1. In0.625Al0.375As/In0.8125Al0.1875As0.9375Sb0.0625 heterojunction (substrate: In0.0625Ga0.9375Sb(001)): HSE06 + SOC CBO (In0.8125Al0.1875As0.9375Sb0.0625 − In0.625Al0.375As) -0.226 eV, VBO (In0.625Al0.375As − In0.8125Al0.1875As0.9375Sb0.0625) -0.045 eV, calculated energy gap of In0.625Al0.375As 0.745 eV, calculated energy gap of In0.8125Al0.1875As0.9375Sb0.0625 0.474 eV
2. GaAs(110) on top of CaSnF6(01-12): r²SCAN+rVV10 ideal work of separation 0.49 J/m², minimum interfacial distance 2.10 angstrom, interface dipole 0.60 eV
3. LaYO3(100) on top of BiInO3(010): r²SCAN+rVV10 ideal work of separation 2.19 J/m², minimum interfacial distance 2.12 angstrom, interface dipole -0.60 eV
4. Ba3As2O8(0001) on top of hexagonal MoS2(0001): r²SCAN+rVV10 ideal work of separation 0.34 J/m², minimum interfacial distance 3.47 angstrom, interface dipole -0.42 eV
5. Mo2C/BP(110) interface: r²SCAN with HSE06 band edges (remark: this method failed a lab check: a barrier's change between two contacts on one III–V crystal; this method failed a lab check: a barrier's change between two nitrides or other such compounds on Si or Ge) n-type barrier height 0.98 eV, p-type barrier height 0.96 eV
6. MnPd(001)/RuS2(100): r²SCAN+rVV10 with HSE06 band edges (remark: this method failed a lab check: a barrier's change between two metals on one substrate) n-type barrier height 0.09 eV, p-type barrier height 1.66 eV
7. R-3c Al2O3(0001) on Im-3m Nb(111): r²SCAN+rVV10 (remark: this method missed its lab check) cross-plane DC dielectric constant of the film 11.3
8. tetragonal ZrO2(101) on top of HfS2 monolayer: r²SCAN+rVV10 (remark: an idealized interface; this method failed its lab check) clamped-ion interfacial 1/C 6.6 m²/F, clamped-ion EOT penalty 2.3 angstrom